With TASK, we obtain for V_O defect in the interface region of a-SiO₂ on a-InGaZnO₄, interface model 2 (at a depth of 1.3 Å in amorphous InGaZnO₄ from interface 2, with 2 In and 1 Zn nearest neighbors) (remark: one site in one model; shallow levels aren't counted; a lower structure may be missing) a stable charge with the Fermi level at the VBM of amorphous InGaZnO4 of 2 e and a stable charge with the Fermi level at the CBM of amorphous InGaZnO4 of 0.00 e.